First-principles data

Mg$_4$Nb$_2$O$_9$ [P$\bar{3}$c1], (10$\bar{1}$0) facet, outermost layer Mg$_2$O$_2$, subsurface O / DFT (r2SCAN) / outward displacement of the outermost O atoms relative to the slab centre: 0.01 Å / outward displacement of the outermost Mg atoms relative to the slab centre: -0.27 Å
scheelite-type YVO$_4$, (112) facet, outermost layer O, subsurface O / DFT (r2SCAN) / outward displacement of the outermost O atoms relative to the slab centre: -0.08 Å
Hg$_2$GeO$_4$ [Fddd], (111) facet, outermost layer Hg, subsurface O / DFT (r2SCAN) / outward displacement of the outermost Hg atoms relative to the slab centre: -1.09 Å
CdI2-type TiCl$_2$ [P$\bar{3}$m1], (0001) facet, outermost layer Cl, subsurface Ti / r²SCAN+U+rVV10 / outward displacement of the outermost Cl atoms relative to the slab centre: 0.02 Å